First-principles data

With PBEsol, we obtain for orthorhombic Hg₂MgS₃ (space group Immm, #71) (cell parameters taken from MgCd₂S₃) a density of states within about 0.2 eV of the Fermi level of 0.283 states/eV per atom.